DFT results

LiMnP in P4/nmm, No. 129 was studied in HSE06 hybrid DFT, where its net magnetic moment μ equals 0.0 Bohr magnetons per atom. Within r2SCAN meta-GGA, Ta3Mn3C in P4/mmm is found to have a rigidity modulus of 114 GPa and a Young's modulus E of 288 GPa. FrDy2AlO5 in R32, No. 155 was studied in r2SCAN meta-GGA, where its mass per unit volume equals 7.75 g cm⁻³ and its energy above the lowest-energy combination of other phases equals 66 meV/atom. Within r2SCAN meta-GGA, MoCoPt2 in I4/mmm, No. 139 is found to have a net magnetic moment μ of 0.1 Bohr magnetons per atom. Zn5N3 in P6_3/mmc, No. 194 was studied in r2SCAN meta-GGA, where its heat of formation equals 0.1 eV/atom. Within r2SCAN meta-GGA, the (021) MnFe6Si surface in Cmmm, No. 65 is found to have a surface energy γ of 2.5 J/m². Within r2SCAN meta-GGA, AuInTe2 in I-42m, No. 121 is found to have a rigidity modulus of 8 GPa and a Young's modulus E of 21 GPa. SrLa3SbSe4 in P4/nmm was studied in r2SCAN meta-GGA, where its net magnetic moment μ equals 0.0 Bohr magnetons per atom. Within r2SCAN meta-GGA, VPt2Al3 in P-3m1, No. 164 is found to have a heat of formation of -0.9 eV/atom. Sc4ZrN2 in P2_1/m, No. 11 was studied in r2SCAN meta-GGA, where its mass per unit volume equals 4.19 g cm⁻³, its energy above the lowest-energy combination of other phases equals 26 meV/atom, its cohesive energy (E_coh) equals 5.72 eV/atom and its DOS(E_F) equals 0.53 per eV per atom. Within r2SCAN meta-GGA, Ba4Mn2TiSnO11 in P4_2/mmc, No. 131 is found to have an incompressibility of 146 GPa. NiAlAsSe in P3m1, No. 156 was studied in r2SCAN+rVV10, where its mass per unit volume equals 5.22 g cm⁻³, its cohesive energy (E_coh) equals 4.15 eV/atom and its DOS(E_F) equals 0.322 per eV per atom. Within r2SCAN meta-GGA, Sr5VSb4 in C2, No. 5 is found to have a mass per unit volume of 4.83 g cm⁻³, an energy above the lowest-energy combination of other phases of 64 meV/atom and a cohesive energy (E_coh) of 3.45 eV/atom. Within r2SCAN meta-GGA, Ti5Os7Sb3 in R3m is found to have an incompressibility of 229 GPa. Within r2SCAN+rVV10, CuInSn2SiN4 in Cc, No. 9 is found to have a heat of formation of -0.2 eV/atom. Within r2SCAN meta-GGA, Cs2KZrSF5 in I4mm, No. 107 is found to have a heat of formation of -3.2 eV/atom. Within r2SCAN meta-GGA, Mn13Pd7Ga in Imm2, No. 44 is found to have a volume per atom of 15 A^3/atom. Within r2SCAN meta-GGA, the (11-1) BeSnAsP surface in Cc, No. 9 (remark: may be polar) is found to have a surface energy γ of 1.0 J/m². V2(PO4)F in I41/amd was studied in r2SCAN+U, where its mass per unit volume equals 3.77 g cm⁻³ and its energy above the lowest-energy combination of other phases equals 2 meV/atom. Within r2SCAN meta-GGA, Sr4SnO5 in P2_1/m, No. 11 is found to have a heat of formation of -2.7 eV/atom. Within r2SCAN meta-GGA, HfMoCo4Zn2 in P4/mmm, No. 123 is found to have a highest magnetic moment on any atom of 1.39 μB, a spontaneous magnetization of 0.00 T, a magnitude of the spin polarization at the Fermi level of 0.00 % and an energy of the lowest non-ferromagnetic order relative to the ferromagnetic state of -90 meV per magnetic atom. Within r2SCAN+DMFT at 600 K, paramagnetic, lammerite (Cu3(AsO4)2) in P2_1/c, No. 14 is found to have a highest DMFT-calculated instantaneous local moment along the quantization axis of 0.95 μB and a largest long-time local moment (z component, paramagnetic DMFT) of 0.89 μB. Within r2SCAN meta-GGA, MnMoN2 in R3m, No. 160 is found to have a highest magnetic moment on any atom of 3.83 μB, a spontaneous magnetization of 0.00 T and an energy of the lowest non-ferromagnetic order relative to the ferromagnetic state of -235 meV per magnetic atom. rock-salt TiN in Fm-3m was studied in r2SCAN meta-GGA, where its energy above the lowest-energy combination of other phases equals -67 meV/atom and its DOS(E_F) equals 0.41 per eV per atom.